Simulation summary

With HSEsol, we obtain for CsCaSbBr6 in P312 a calculated widest gap in the density of states around EF of 3.837 eV and a calculated electronic gap between occupied and empty levels of 3.837 eV.